DFT results

Q: What does DFT (r2SCAN) give for YBe₄Al₈ (I4/mmm)?
A: The density is 3.00 g/cm³, the cohesive energy is 3.73 eV/atom and the states at Fermi level is 0.379 per eV per atom.

Q: What does r2SCAN+rVV10 give for Cs₂GeCl₄ (Cmcm)?
A: The volume is 33.9 Å³/atom.

Q: What does vdW-DF-cx give for K₂InBr₃ (Cmcm)?
A: The volume is 34.2 Å³/atom.

Q: What does DFT (r2SCAN) give for LuHg₂ (P6/mmm)?
A: The magnetic moment is 0.00 μB/atom.